Within hybrid DFT (HSE06), CoCu3In6 (space group P3m1) (remark: doubtful: it includes the strain energy of another functional's geometry) is found to have an E_form of 0.03 eV per atom. Au substituting for Pt in Pt4Cu3Al (space group C2/m) (1 in 16) was studied in optPBE-vdW (remark: doubtful: it includes the strain energy of another functional's geometry), where its substitution energy E_sub equals 0.40 eV. The (10-10) face of Ga3NiIr2Ti3 (space group P-62m) (slab thickness = 12.3 Å) was studied in DFT (r2SCAN), where its average nearest-neighbour interatomic distance equals 2.525 Å, its slab thickness between the outermost nuclei equals 10.45 Å and its shortest interatomic contact equals 2.420 Å. The (010) face of SnSrS2 (space group P21/m) (slab thickness = 10.4 Å) was studied in HSE12s, where its calculated minimum direct band gap equals 1.105 eV. Within DFT (r2SCAN), the (100) face of Nb2Hf2CN2 (space group Imm2) (slab thickness = 11.0 Å) is found to have an average nearest-neighbour interatomic distance of 2.153 Å, a slab thickness between the outermost nuclei of 9.240 Å and a shortest interatomic contact of 2.067 Å. The (100) face of BiCuCa (space group P4/nmm) (slab thickness = 11.3 Å) was studied in DFT (PBEsol), where its average nearest-neighbour interatomic distance equals 2.768 Å, its slab thickness between the outermost nuclei equals 9.590 Å and its shortest interatomic contact equals 2.656 Å. The (010) face of BiPd2 (space group Cmc21) (slab thickness = 18.2 Å) was studied in hybrid DFT (HSE06) (remark: doubtful: it includes the strain energy of another functional's geometry), where its surface energy equals 0.88 J/m^2. Te_Br (next to 2 Ca) in CaRb2Br4 (space group C2/m) (on 1 of 20 sublattice sites) was studied in DFT (r2SCAN), where its net spin magnetization integrated over the cell equals 1 μ_B.